a free-standing (001) slab of monoclinic (P21/c) HfO₂ with 6 cation layers (2×1 lateral cell (53 Å²), no adsorbates, 1 substitutional Be at Hf sites and 1 V_O, dopants in the subsurface cation layer) was studied in LDA on r²SCAN+rVV10 geometries (remark: not checked against measurements), where its E_sol per Be (wurtzite BeO → monoclinic HfO₂) equals 1.924 eV per Be and its doping-induced change in the vacuum level difference (dopant-side surface minus opposite surface) equals 0.43 eV.